Simulation summary

* KNaSrCaBr6 in R3, No. 146: r2SCAN compression modulus 21 GPa
* Ca3Ag2AuPSb2 in Amm2, No. 38: BEEF-vdW V/N 24 Å^3/atom
* RbScTe2 in R-3m, No. 166, (11-20)-oriented surface, d_slab = 6.4 Å: r²SCAN+D3(BJ)-ATM VBM depth below vacuum 4.2 eV
* Sc3Rh2Al in P4/mmm, No. 123, (110)-oriented surface, d_slab = 4.6 Å: PBEsol+DMFT largest lasting magnetic moment of any d shell in the paramagnetic regime 0.000 μB, max. instantaneous d moment 1.188 μB, mass enhancement m*/m 1.018
* TiVN in P3m1, No. 156, (11-20)-oriented surface, d_slab = 5.8 Å: EV93 mean density of states in a window of roughly ±0.2 eV centred on EF 0.732 states/eV per atom, spin polarization P close to the Fermi level -4.58 %, maximum local spin moment 0.820 μB
* TaW4Mo4 in I4/mmm, (100) surface, 14.2 Å film: HSE12s work function φ 4.1 eV
* TiVMoCo in P4mm: MACE-MPA-0 (machine-learned potential) V/N 14 Å^3/atom
* TiCoSi in P-62m, No. 189, Ag incorporated on the Si sublattice (next to 3 Co and 6 Ti), 1/9 substitution: HSE06 substitutional energy 4.2 eV
* MgZnS2 in P3m1, (11-20) surface, 5.8 Å film: PBEsol+D3 calculated Eg (direct) 2.931 eV
* Cd3Zn3S4Te2 in Cm, No. 8, neutral Te vacancy (next to 1 Cd and 3 Zn), 36-atom host supercell, chemical potentials taken from the elemental phases: r²SCAN+SOC (remark: doubtful: it includes the strain energy of another functional's geometry) formation enthalpy 2.3 eV
* Zr4TaS10 in C2/m, sheet, 1 layer: r²SCAN+D3(BJ) work function φ 5.3 eV
* Ca4Mg in I4/m, No. 87, (101)-oriented surface, d_slab = 11.1 Å: PBEsol+D3(BJ) work function φ 2.7 eV
* Sc5GeTe5 in C2/m, No. 12, (100)-oriented surface, d_slab = 6.0 Å: r²SCAN+SOC work function φ 4.1 eV
* MoRu2 in C2/m, No. 12, (110)-oriented surface, d_slab = 10.5 Å: r2SCAN mean density of states in a window of roughly ±0.2 eV centred on EF 0.938 states/eV per atom
* Ag2NiGaF8 in Cmmm, No. 65, (010)-oriented surface, d_slab = 3.7 Å: PBEsol specific surface energy 0.1 J/m^2
* Ba2NiGe in R3m, No. 160, (11-20)-oriented surface, d_slab = 4.3 Å: PBEsol mean density of states in a window of roughly ±0.2 eV centred on EF 1.171 states/eV per atom
* LiSc2NbN4 in Fmm2, No. 42, P incorporated on the N sublattice (next to 1 Li, 1 Nb and 4 Sc), 1/16 substitution: HSE06 substitutional energy 3.6 eV
* TiPt4S10 in P-3m1, No. 164: HSE06+D3(BJ) calculated maximum gap around the Fermi energy 0.585 eV, calculated energy of the lowest unoccupied state relative to the highest occupied state 0.585 eV
* TiNbCAs in P63mc, No. 186, neutral As self-interstitial, 32-atom host supercell, chemical potentials taken from the elemental phases: r2SCAN formation enthalpy 6.0 eV
* alpha-trizinc divanadate: PBEsol+DMFT largest lasting magnetic moment of any d shell in the paramagnetic regime 0.026 μB, max. instantaneous d moment 1.478 μB
* Ca2NiN2 in I4/mmm: r²SCANh calculated maximum gap around the Fermi energy 2.040 eV, calculated energy of the lowest unoccupied state relative to the highest occupied state 2.040 eV, maximum local spin moment 1.240 μB
* K2WO3S in P-1, No. 2, Sb incorporated on the S sublattice, 1/4 substitution: r²SCAN+D3(BJ) total magnetization of the cell 1 μB, maximum local spin moment 0.339 μB
* Ti5Co4Pd in P4/mmm, No. 123, Zn incorporated on the Co sublattice (13-fold site), 1/16 substitution: PBEsol unit cell dimension a 2.925 Å, lattice parameter c 15.55 Å, mean distance between the dopant and its 13 nearest neighbours 2.743 Å, change in average atomic volume 0.762 %
* Sr2ScTiO6 in C2/m, No. 12, neutral O self-interstitial, 30-atom supercell: HSE06 mean density of states in a window of roughly ±0.4 eV centred on EF 0.191 states/eV per atom, spin polarization P close to the Fermi level -59.53 %, total magnetization of the cell 1 μB, maximum local spin moment 0.123 μB
* NpOSe in P4/nmm, No. 129, neutral Np vacancy, 24-atom supercell: PBEsol+U+D3(BJ) total magnetization of the cell 21.37 μB, maximum local spin moment 2.731 μB
* ZrTiSi in P4/nmm, No. 129: PBEsol+DMFT largest lasting magnetic moment of any d shell in the paramagnetic regime 0.294 μB, max. instantaneous d moment 1.654 μB, mass enhancement m*/m 1.232
* Pb3Se2Te in P2/m, No. 10, (110)-oriented surface, d_slab = 11.4 Å: LDA VBM depth below vacuum 4.7 eV
* WMo2SnS8 in P-6m2, No. 187, neutral S vacancy (site 1 of 4), 48-atom supercell: rVV10 mean density of states in a window of roughly ±0.4 eV centred on EF 0.127 states/eV per atom
* MgHfZrAg, (110) slab, around 9 angstroms thick, outermost silver swapped out for lithium: LDA mean density of states in a window of roughly ±0.2 eV centred on EF 1.069 states/eV per atom
* BaCaLaN2 in P2/m: rev-vdW-DF2 enthalpy of formation -1.0 eV per atom
* InGaAl4P2Sb4 in Cm, No. 8: r2SCAN polycrystalline longitudinal sound velocity 5.024 km/s, transverse acoustic velocity vT in polycrystalline form 2.875 km/s, elastic Debye temperature θD 317.2 K
* Co7Pd2Ni5 in P3m1, No. 156: r2SCAN mean density of states in a window of roughly ±0.4 eV centred on EF 0.988 states/eV per atom, spin polarization P close to the Fermi level -70.06 %, maximum local spin moment 1.989 μB